* clean (0001) face of α-phase Al₂O₃, band of the rock of CH3 bonded to Si (the highest in wavenumber of 3 such; 3 modes per cell) at the reacting site after the step SiMe3(NMe2) → SiMe3* + NMe2*, slab model with a cell area of 1.4 nm²: GGA-PBEsol (remark: not checked against measurements; the product may have lower forms; rough, from few k-points) in-plane IR intensity per cell (x + y) 460 km/mol
* wurtzite Al₀.₆₇Sc₀.₃₃N doped with 8.33% Y on the cation sites, (0001) film, ε_xx = ε_yy = +1%, single SQS cell (Al₂₈Sc₁₆Y₄N₄₈): r²SCAN (remark: the same calculation in r2SCAN+rVV10 missed its lab check) kt2 (electromechanical coupling) 25.8 %